## Al12AgAu3 in Im-3m
DFT-PBE results
volume per atom: 16.7 A^3/atom

## HfSSe in P3m1
MACE-MPA-0+D3(BJ) (machine-learned potential) results
volume per atom: 22.7 A^3/atom

## Ti2TaNbCo12 in I4/mmm
SevenNet-0 (machine-learned potential) results
volume per atom: 11.8 A^3/atom

## HfNb2TiO8 in Cmm2
SevenNet-l3i5 (machine-learned potential) results
volume per atom: 12.1 A^3/atom

## GeC3 in P-4m2
DFT-PBE results
volume per atom: 8.8 A^3/atom

## Hf3WC4 in P4/mmm
PET-OMAD-S (machine-learned potential) results
volume per atom: 11.6 A^3/atom

## Rb2Cd8As3P3 in P2/m
SevenNet-l3i5 (machine-learned potential) results
volume per atom: 27.5 A^3/atom

## WMoO6 in P4mm
SevenNet-l3i5 (machine-learned potential) results
volume per atom: 14.5 A^3/atom

## NbWS2Se2 in Cm
PBE+D3(BJ) results
volume per atom: 19.0 A^3/atom

## Pb4Te3S in Pm-3m
PET-OMat-S (machine-learned potential) results
volume per atom: 33.6 A^3/atom

## L12 Pd3Pt
DFT-r2SCAN results
volume per atom: 15.0 A^3/atom

## GePbSi2C3Sn in Pm
DFT-PBEsol results
volume per atom: 15.8 A^3/atom